Calculated properties

Hf4NbN4 (I4/m), (001) surface plane, film thickness 6.8 Å
functional: MACE-MPA-0 (machine-learned potential)
surface energy: 1.56 J/m²